Calculated properties

Calculations on ZnHfO3 (R-3c, #167) with PBE0 yield a calculated VBM–CBM gap of 6.0 eV.

Calculations on C2H4N2S2 (P2_1/c, #14) with evGW0@r2SCAN yield a calculated VBM–CBM gap of 4.5 eV.

Calculations on Hf2Ti4NiSb (Pm, #6) (ε_biax = +1.6% in the (100) plane) with HSE06 yield a calculated VBM–CBM gap of 0.0 eV.

With TM, we obtain for Cs2KVBr6 (Fm-3m) a calculated VBM–CBM gap of 0.0 eV.